- YO(OH) (yttrium oxyhydroxide) [P2$_1$/m], point defect v$_{O}$[0], Wyckoff 2e, x = 0.75, y = 0.25, z = 0.94, oxygen-rich growth conditions: r²SCAN defect formation energy (no ionic relaxation) 5.54 eV, change in total magnetic moment 0.0 Bohr magnetons
- Tb$_6$Er$_2$YSc$_3$ [C2/m], point defect v$_{Y}$[0], in the yttrium-rich limit: r²SCAN (remark: Another defect let the crystal relax to a form that is 16 meV per atom lower, so the crystal is unstable at 0 K, and these numbers are for the undistorted form) defect formation energy (no ionic relaxation) 1.70 eV, ΔM$_{tot}$ (excluding 4f moments) -0.7 Bohr magnetons